| Crystal | Space group | Case | Functional | Result |
|---|---|---|---|---|
| tetragonal SrCa3Ni4C4 | I-42m | - | revTPSS | N(E) within ~0.4 eV of EF 0.436 states/eV per atom |
| orthorhombic LaAuGa | Imm2 | - | r2SCAN+SOC | N(E) within ~0.4 eV of EF 0.442 states/eV per atom |
| orthorhombic HfZr2Pt3Ni3Zn3 | Imm2 | - | HSE | N(E) within ~0.4 eV of EF 0.485 states/eV per atom |
| tetragonal Nb3C2 | P4/mbm | - | r2SCAN+SOC | N(E) within ~0.4 eV of EF 0.428 states/eV per atom |
| orthorhombic Mg6La4AgAu | Fmm2 | - | PBEsol+D3(BJ) | N(E) within ~0.4 eV of EF 0.880 states/eV per atom |
| cubic La6Al2CO | Fm-3m | - | mBEEF | N(E) within ~0.4 eV of EF 0.522 states/eV per atom |
| monoclinic ordered YSn0.25Ge0.75 | Cm | - | r²SCAN | N(E) within ~0.4 eV of EF 0.479 states/eV per atom; Γ-point frequency of the computational cell's topmost phonon branch 211.6 cm^-1; mixing energy relative to YSn and YGe in the Cmcm structure 28.68 meV atom⁻¹ |
| Nb6RuAlC4 | P-6m2 | - | r²SCAN | N(E) within ~0.4 eV of EF 0.439 states/eV per atom |
| monoclinic CaYAu2Li2 | Cm | - | r2SCAN+SOC | N(E) within ~0.4 eV of EF 0.549 states/eV per atom; mixing energy relative to CaAuLi and YAuLi in the Imm2 structure -9.461 meV atom⁻¹ |
| Sc2PdAu3 | P4mm | - | r2SCAN+SOC | N(E) within ~0.4 eV of EF 0.418 states/eV per atom |
| Ga2Al4N3As3 | Cm | +0.8% uniaxial strain along [100] | TM | N(E) within ~0.4 eV of EF 0.071 states/eV per atom |
| tetragonal Ti3MoNi2 | P4/mmm | - | LDA (VWN) | N(E) within ~0.4 eV of EF 1.109 states/eV per atom |